AlLiB₂O₅ (space group No. 15) by r2SCAN meta-GGA => ratio of bulk to shear moduli (K/G) 2.39, P-wave velocity V_P 6.52 km s⁻¹, transverse sound velocity 3.38 km s⁻¹, average sound speed v_avg 3.78 km s⁻¹, Debye temperature 503 K, κ_min 1.5 W m⁻¹ K⁻¹
BiSn₂In₅ (space group No. 55) by r2SCAN meta-GGA => L* 90, a* (CIELAB colour) 0.00, b* value -1, C* 1
Fe₆Mn₂CaSr₇O₂₄ (space group No. 38) by HSE06 hybrid DFT => maximum magnitude of the atomic-sphere moment μ(Fe) 3.54 Bohr magnetons, maximum magnitude of the atomic-sphere moment μ(Mn) 2.81 Bohr magnetons
MoNi3Pt3 (space group P63/m) by r2SCAN meta-GGA => ε″ (interband, 0.5 eV) 115, ε″ (interband, 0.75 eV) 112, ε″ (interband, 1 eV) 77, ε″ (interband, 1.25 eV) 62, ε″ (interband, 1.5 eV) 48, ε″ (interband, 2 eV) 37
SnGeTe₂ (space group No. 62) by r2SCAN+rVV10 => n(Te 5s) per atom summed over filled states 1.8, occupied Te 5s band centre relative to the VBM -11.40 eV, n(Te 5p) per atom summed over filled states 4.2, occupied Te 5p band centre relative to the VBM -2.91 eV
Al₂TaSc (space group No. 123) by r2SCAN meta-GGA => mean Bader charge on scandium atoms 1.15 e, mean Bader charge on tantalum atoms -0.28 e, mean Bader charge on aluminum atoms -0.43 e
Li₇N₂At (space group No. 160) by r2SCAN + SOC => SOC-induced valence-band spin splitting 0.00 meV, spin splitting of the conduction band 0.00 meV
Ba3Hf2O5S2 (space group I4/mmm) by r2SCAN meta-GGA => bulk modulus B 98 GPa
La2Pt2Si (space group Immm) by r2SCAN meta-GGA => optical reflectivity R at 450 nm 43 %, optical reflectivity R at 550 nm 49 %, optical reflectivity R at 633 nm 56 %, optical reflectivity R at 650 nm 56 %
Pt₆NiCo₂ (space group No. 69) by HSE06 hybrid DFT => calculated energy gap 0.00 eV
FrHCl₂ (space group No. 71) by r2SCAN+rVV10 => electric field gradient V_zz at Fr -5.38 ×10²¹ V/m², francium electric field gradient (EFG) asymmetry parameter 0.58, electric field gradient V_zz at H 0.52 ×10²¹ V/m², hydrogen electric field gradient (EFG) asymmetry parameter 0.17, H quadrupolar coupling magnitude 0.036 MHz, highest H NQR frequency 0.029 MHz
Zn₈RuY₃ (space group No. 160) by r2SCAN meta-GGA => n(Y 4d) per atom summed over filled states 2.7, occupied Y 4d band centre relative to E_F -1.99 eV, n(Ru 4d) per atom summed over filled states 7.7, occupied Ru 4d band centre relative to E_F -1.48 eV, n(Zn 3d) per atom summed over filled states 9.9, occupied Zn 3d band centre relative to E_F -7.44 eV